RPBE//r2SCAN+rVV10 run on bare (010) surface plane of NiSi (Pnma indexing, shortest cell edge along b), reaction Ru(dmbd)(CO)3 → C9H9O3Ru* + H* (by C-H scission; Ru(dmbd)(CO)3 = tricarbonyl(2,3-dimethylbutadiene)ruthenium), 1.13 nm² surface unit cell (remark: r2SCAN+rVV10 missed its lab check on barriers; a lower path may exist; the slab has a lower form) finished: energy of the transition state with respect to the separated reactants = 1.67 eV
transition-state theory on rev-vdW-DF2//r2SCAN+rVV10 run on clean (0001) facet of Ru, reaction HfCl4 → HfCl3* + Cl* at a full inhibitor layer of 1-octanethiol (bound by OctSH → C8H17S* + ½ H2; 5.7 per nm²), 1.57 nm² slab cell, gas phase at 10 Pa (remark: not checked against measurements; from a constrained structure, not a true saddle; the final products' energy is unknown; the top may be a constrained point on the way into the layer; with estimated vibrations) finished: log10 of the net rate per site in s⁻¹ at 150 °C, ignoring competing reactions = -39.3, log10 of the net rate per site in s⁻¹ at 250 °C, ignoring competing reactions = -31.9, log10 of the net rate per site in s⁻¹ at 350 °C, ignoring competing reactions = -26.8
transition-state theory on r2SCAN+rVV10 run on Si(110), with one H on each top Si atom, tricarbonyl(trimethylenemethane)ruthenium adsorbed, 1.25 nm² cell, gas at 10 Pa (remark: not checked against measurements) finished: log10(θ) at adsorption-desorption equilibrium for the intact molecule, 250 °C, reactions ignored = -10.1
r2SCAN+rVV10 run on pristine cubic TaN(100), distorted, full inhibitor layer of ethanol (bound by EtOH → C2H5O* + ½ H2), 1.54 nm² supercell, coverage of 7.8 molecules/nm² (remark: its electronic state is in doubt) finished: mean O-Ta bond length to the surface = 1.91 Å, mean Bader charge summed over the atoms of a molecule's largest adsorbed fragment = -0.57 e, difference in cell dipole moment, inhibited minus uninhibited surface (positive if its positive end points outward) = 0.09 e Å
transition-state theory on rev-vdW-DF2//r2SCAN+rVV10 run on clean (111) facet of Cu, reaction [C6H5N]H* + Al(iBu)3 → [C6H5N]Al(iBu)2* + isobutane (Al(iBu)3 = triisobutylaluminium) at a full inhibitor layer of aniline (bound by aniline → C6H6N* + ½ H2; 5.4 per nm²), less one molecule per cell,, 1.48 nm² slab cell, gas phase at 10 Pa (remark: not checked against measurements; a lower path may exist; from a constrained structure, not a true saddle; with estimated vibrations) finished: log10 of the surface reaction rate constant relative to the adsorbed state, k in s⁻¹, T = 250 °C = -18.5
transition-state theory on HSE06-D3(BJ)//r2SCAN+rVV10 run on amorphous HfO2 with 6.7 OH per nm², GaCl3 adsorbed on a full inhibitor layer of (dimethylamino)trimethylsilane (bound by SiMe3(NMe2) + H* → SiC3H9* + C2H7N; 2.5 per nm²), 1.19 nm² cell (remark: not checked against measurements; one patch of a glass that a learned potential made; with estimated vibrations) finished: Arrhenius E_a for molecular desorption at 250 °C = 2.01 eV, lg(k_des/s⁻¹), molecular desorption, T = 150 °C = -5.8, lg(k_des/s⁻¹), molecular desorption, T = 250 °C = -1.2, lg(k_des/s⁻¹), molecular desorption, T = 350 °C = 1.9
optB88-vdW//r2SCAN+rVV10 run on amorphous Al2O3 film surface with an areal OH density of 7.2/nm², trimethylindium adsorbed on a full inhibitor layer of aniline (bound by aniline + OH* → C6H6N* + H2O; 4.5 per nm²), less one molecule per cell,, 1.11 nm² surface unit cell (remark: not checked against measurements; one patch of a glass that a learned potential made; the slab has a lower form) finished: adsorption energy of the intact molecule, negative when bound = -1.23 eV
transition-state theory on r2SCAN+rVV10 run on clean (110) facet of W, reaction Mo(cht)(CO)3 → Mo(cht)(CO)2* + CO* (Mo(cht)(CO)3 = tricarbonyl(cycloheptatriene)molybdenum) at a full inhibitor layer of butanal (bound by butanal → C4H7O* + ½ H2; 4.0 per nm²), less one molecule per cell,, 1.48 nm² slab cell, gas phase at 10 Pa (remark: not checked against measurements; a higher saddle may lie on the way; a spectator ligand has slipped on or left its metal; from a constrained structure, not a true saddle; the inhibitors move aside, over an unknown barrier; the product can fall back, so it assumes a further step that takes 1 s; with estimated vibrations) finished: log10 of the net rate per site in s⁻¹ at 150 °C, ignoring competing reactions = 0.7, log10 of the net rate per site in s⁻¹ at 250 °C, ignoring competing reactions = 0.5, log10 of the net rate per site in s⁻¹ at 350 °C, ignoring competing reactions = 0.3
transition-state theory on optB88-vdW//r2SCAN+rVV10 run on disordered RuO2 layer on Ru(0001), with 3.8 OH per nm² (a model of ruthenium's native oxide), carrying the product of O-H* + Ru(tmm)(CO)3 → O-Ru(CO)3(tmm·H)*, reaction Ru(CO)3(tmm·H)* + H2 → RuH(CO)3(tmm·H)* + H* (with that H on an atom that held the fragment), 1.57 nm² slab cell, gas phase at 10 Pa (remark: not checked against measurements; its electronic state is in doubt; one patch of a glass that a learned potential made; the reference surface relaxed to a lower form; with estimated vibrations) finished: log10 of the surface reaction rate constant relative to the adsorbed state, k in s⁻¹, T = 250 °C = -1.8
r2SCAN+rVV10 run on clean (100)-oriented TiN surface, tricarbonyl(trimethylenemethane)ruthenium adsorbed on a full inhibitor layer of butylsilane (bound by SiH3(nBu) → SiC4H11* + ½ H2; 5.6 per nm²), less one molecule per cell,, 1.78 nm² surface unit cell finished: interatomic distance of the closest molecule–inhibitor hydrogen–hydrogen pair = 2.23 Å, height of the precursor Ru atom above the topmost heavy atom of the undisturbed layer = 1.9 Å, net charge of the adsorbed molecule by Bader charge analysis = -0.02 e
transition-state theory on rev-vdW-DF2//r2SCAN+rVV10 run on hydroxylated wurtzite ZnO(0001), with 5.6 bridging OH per nm², reaction O-H* + Ru(EtCp)2 → O-Ru(EtCp)* + EtCpH (Ru(EtCp)2 = bis(ethylcyclopentadienyl)ruthenium) at a full inhibitor layer of (dimethylamino)trimethylsilane (bound by SiMe3(NMe2) + H* → SiC3H9* + C2H7N; 2.8 per nm²), less one molecule per cell,, 1.44 nm² cell, gas at 10 Pa (remark: not checked against measurements; an unconfirmed saddle; the polar slab has an unscreened field; the separated products may be too high; with estimated vibrations) finished: log10 of the net rate per site in s⁻¹ at 150 °C, ignoring competing reactions = -19.9, log10 of the net rate per site in s⁻¹ at 250 °C, ignoring competing reactions = -16.4, log10 of the net rate per site in s⁻¹ at 350 °C, ignoring competing reactions = -14.0
optB88-vdW//r2SCAN+rVV10 run on clean (111) facet of Pt, HfCl4 adsorbed on a full inhibitor layer of pyridine (bound by pyridine → C5H4N* + ½ H2; 4.2 per nm²), less one molecule per cell,, 1.67 nm² surface unit cell (remark: not checked against measurements; it binds more strongly between the inhibitors) finished: adsorption energy of the intact molecule, negative when bound = -0.92 eV
transition-state theory on rev-vdW-DF2//r2SCAN+rVV10 run on amorphous Si3N4 with 4.3 NH2 and 4.3 NH per nm², reaction N-H* + Hf(NMe2)4 → N-Hf(NMe2)3* + HNMe2 (Hf(NMe2)4 = tetrakis(dimethylamido)hafnium) at a full inhibitor layer of octylphosphonic acid (bound by OctPO3H2 + NH2* → PC8H18O3* + NH3; 4.3 per nm²), less one molecule per cell,, 1.16 nm² cell, gas at 10 Pa (remark: not checked against measurements; from a constrained structure, not a true saddle; its edge-sharing tetrahedra may be unusually reactive; one patch of a glass that a learned potential made; the reference layer relaxed to a lower form; the slab has a lower form; with estimated vibrations) finished: log10 of the surface reaction rate constant relative to the adsorbed state, k in s⁻¹, T = 250 °C = -44.8
r2SCAN+rVV10 run on bare C54-TiSi2(001), H2 adsorbed on a full inhibitor layer of acetic acid (bound by AcOH → C2H3O2* + H*; 3.2 per nm²), 1.57 nm² cell (remark: the slab has a lower form) finished: dipole moment change per cell upon adsorption (positive end outward = positive) = 0.00 e Å, ΔΦ_ads = 0.01 eV, vibrational zero-point term in the adsorption energy = 0.06 eV, molar entropy of adsorption (harmonic) at 250 °C and 1 bar = -76 J/(mol K)
transition-state theory on r2SCAN+rVV10 run on amorphous InGaZnO4 film surface with an areal OH density of 6.9/nm², reaction [C6H5N]H* + Ru(EtCp)2 → [C6H5N]Ru(EtCp)* + EtCpH (Ru(EtCp)2 = bis(ethylcyclopentadienyl)ruthenium) at a full inhibitor layer of aniline (bound by aniline + OH* → C6H6N* + H2O; 4.3 per nm²), 1.16 nm² slab cell, gas phase at 10 Pa (remark: not checked against measurements; from a constrained structure, not a true saddle; its electronic state is in doubt; one patch of a glass that a learned potential made; the slab has a lower form; with estimated vibrations) finished: lg(A/s⁻¹) for the forward reaction of the adsorbed reactant, T = 250 °C = 13.0, log10 of the surface reaction rate constant relative to the adsorbed state, k in s⁻¹, T = 250 °C = -48.2
transition-state theory on r2SCAN+rVV10 run on SiO2(101) (α-cristobalite, 4.9 single SiOH/nm²), reaction O-H* + RuCp2 → O-Ru(C5H5)* + CpH (RuCp2 = bis(cyclopentadienyl)ruthenium), 1.63 nm² slab cell, gas phase at 10 Pa (remark: this method missed its lab check on sticking probabilities) finished: Arrhenius activation energy of the reaction from the adsorbed state at 250 °C = 1.82 eV, lg(A/s⁻¹) for the forward reaction of the adsorbed reactant, T = 250 °C = 12.5, log10 of the surface reaction rate constant relative to the adsorbed state, k in s⁻¹, T = 250 °C = -5.0, log10 of the reverse rate constant in s⁻¹ at 250 °C = 7.3, log10 of the forward rate per site in s⁻¹ at 250 °C, ignoring the reverse reaction = -10.5
transition-state theory on rev-vdW-DF2//r2SCAN+rVV10 (no better than guessing on published processes) run on bare TiC(100) versus amorphous HfO2 with 6.7 OH per nm², initial uptake of tetrakis(dimethylamido)hafnium with no inhibitor, p_precursor = 10 Pa (remark: this method missed its lab check on sticking probabilities; first steps on ideal surfaces, not a film's selectivity; one patch of a glass that a learned potential made; the limits are for a further step that takes 1 s or no time; this approach missed its lab check on selectivity; uptake on TiC(100) may be too high) finished: lower limit of the base-10 logarithm of the rate of uptake on TiC(100) relative to that on HfO2 at 250 °C = -5.4, lower limit of the base-10 logarithm of the rate of uptake on TiC(100) relative to that on HfO2 at 350 °C = -8.2, upper limit of the common logarithm of the ratio of the uptake rate on the (100) surface of TiC to that on HfO2 at 250 °C = 0.0, upper limit of the common logarithm of the ratio of the uptake rate on the (100) surface of TiC to that on HfO2 at 350 °C = 0.1
HSE06-D3(BJ)//r2SCAN+rVV10 run on amorphous WO3 with 4.1 OH per nm² (a model of tungsten's native oxide), reaction O-[C5H13O2Si]* + HfCl4 → O-HfCl3* + [C5H13O2Si]Cl at a full inhibitor layer of trimethoxy(propyl)silane (bound by Si(nPr)(OMe)3 + H* → SiC5H13O2* + CH4O; 2.0 per nm²), less one molecule per cell,, 1.46 nm² cell (remark: not checked against measurements; a higher saddle may lie on the way; an unconfirmed saddle; one patch of a glass that a learned potential made) finished: energy of the transition state with respect to the separated reactants = 0.83 eV, activation barrier relative to the adsorbed state = 2.45 eV
transition-state theory on r2SCAN+rVV10 run on Cu2O(100) with 5.6 bridging OH per nm² (a model of copper's native oxide), carrying the product of O-H* + Ru(EtCp)(dmpd) → O-Ru(EtCp)* + Hdmpd, H2 adsorbed, 1.43 nm² cell (remark: not checked against measurements; the precursor's own reaction is doubtful) finished: lg(k_des/s⁻¹), molecular desorption, T = 350 °C = 13.0, lg(k_des/s⁻¹), molecular desorption, T = 450 °C = 13.0
r2SCAN+rVV10 run on bare Ir(111), reaction Hf(NMe2)4 → C8H23HfN4* + H* (by C-H scission; Hf(NMe2)4 = tetrakis(dimethylamido)hafnium) at a full inhibitor layer of aniline (bound by aniline → aniline*; 1.3 per nm²), 1.59 nm² cell (remark: not checked against measurements) finished: reaction energy from the separated reactants to the adsorbed products = -1.67 eV
rev-vdW-DF2//r2SCAN+rVV10 run on bare β-Mo2N(001), reaction SiMe3(NMe2) → C5H14NSi* + H* (by C-H scission, on the surface's metal atoms; SiMe3(NMe2) = (dimethylamino)trimethylsilane), 1.44 nm² surface unit cell (remark: r2SCAN+rVV10 missed its lab check on barriers; its electronic state is in doubt; r2SCAN+rVV10's magnetism here may be an artefact; the slab has a lower form) finished: activation barrier relative to the adsorbed state = 0.54 eV, energy of the transition state with respect to the separated reactants = -0.81 eV